[r2SCAN] copper thiophosphate [I-42m], As-on-P substitution (AsP), 1/4 substitution: threshold energy for strong absorption (10 per micrometer) = 1.846 eV, reflectance at 589 nm = 31.20 %, refractive index at a wavelength of 589 nm = 3.269, Im(ñ) at 589 nm = 0.883, refractive index at a wavelength of 193 nm = 2.221, Im(ñ) at 193 nm = 1.336
[HSEsol] MgTiCuIn, (110) thin film, thickness ~11 Å, Al replacing the outermost In atoms: theoretical band gap = 0.00 eV
[LDA] Hf3Rh2CuGaAl2 [Amm2]: theoretical band gap = 0.00 eV
[MACE-MPA-0 (machine-learned potential)] Ti4InSbN2 [P-6m2], (11-20) slab, t_film = 6.3 Å: γ_surf = 1.51 J/m^2
[WC] Nb2Sn3 [Cmce], (110) surface, 11.2 Å film: density of states within about 0.2 eV of the Fermi energy = 0.563 states/eV per atom
[optPBE-vdW] AgTeSe4 [P2/c], (010) surface, 7.9 Å film: density of states within about 0.2 eV of the Fermi energy = 0.424 states/eV per atom
[r2SCAN] RhAl3 [P42/mnm], Ga-on-Al substitution (GaAl) (2-fold site), 1/24 substitution: unit-cell parameter a = 6.517 angstrom, unit cell dimension c = 6.367 angstrom, average bond length at the dopant site (2 nearest neighbors) = 2.473 angstrom, relative change in volume per atom = 0.074 %
[r2SCAN] Hf3ZrO2 [Imma]: volumetric mass density = 11.71 g/cc, mean nearest-neighbour distance = 2.178 angstrom, unit-cell parameter a = 6.529 angstrom, b-axis lattice constant = 7.531 angstrom, unit cell dimension c = 7.600 angstrom, mean bond length at the Zr site for 3-fold coordination = 2.268 angstrom
[r2SCAN] NbTi2SiC4 [P3m1], N-on-C substitution (NC) (next to 3 Si and 1 Ti), 1/16 substitution: energy of substitution = -1.18 eV
[LDA] Ti3Ir4In [P4/mmm], Ge-on-In substitution (GeIn), 1/4 substitution (remark: doubtful: it includes the strain energy of another functional's geometry): energy of substitution = -0.39 eV
[HSE06] Y2ZnAl [Fm-3m], (110) surface, 12.6 Å film: workfunction = 3.71 eV
[vdW-DF-cx] Pt2Si3 [P63/mmc], Fe-on-Si substitution (FeSi) (6-fold site), with 16.7% iron: density of states within about 0.4 eV of the Fermi energy = 0.414 states/eV per atom, spin polarisation in the vicinity of the Fermi level = -4.03 %, total spin magnetic moment of the cell = 2.867 μB, largest on-site spin moment = 2.898 μB